We ran PET-OMat-S (machine-learned potential) on ordered CrSn0.5Si1.5 [C2] and found that its formation energy is 0.09 eV per atom.

When Nb5Cr [Cmmm] is calculated with LDA (remark: doubtful: it includes the strain energy of another functional's geometry), the formation energy is 0.09 eV per atom.

We ran HSE06+D3(BJ) on a 2D sheet of NbAsSe5 [P2_1/m] (1-layer) (remark: doubtful: it includes the strain energy of another functional's geometry) and found that its formation energy is -0.33 eV per atom.

We ran OFR2 on a 2D sheet of SnAu2F8 [P-1] (1-layer) (remark: doubtful: it includes the strain energy of another functional's geometry) and found that its formation energy is -1.50 eV per atom.

When Hf5In [P-62m] is calculated with r2SCAN, the formation energy is -0.09 eV per atom.

When PdPt3In4 [Im-3m] is calculated with HSE06, the formation energy is -0.61 eV per atom.

When CaCo4Sn6 [I-42m] is calculated with r²SCAN+rVV10, the formation energy is -0.16 eV per atom.

When BaIrRhB2 [I-4m2] is calculated with HSE06 (remark: doubtful: it includes the strain energy of another functional's geometry), the formation energy is -0.63 eV per atom.

When Pt3GeBi5 [P31m] is calculated with PBEsol, the formation energy is -0.23 eV per atom.

When Zr2NbBi [P4/mmm] is calculated with r²SCAN+SOC (remark: doubtful: it includes the strain energy of another functional's geometry), the formation energy is -0.23 eV per atom.

When BiTeS2O [P4/nmm] is calculated with PBEsol, the formation energy is -0.54 eV per atom.

When ScPt2Si [Cmcm] is calculated with HSE06, the formation energy is -1.33 eV per atom.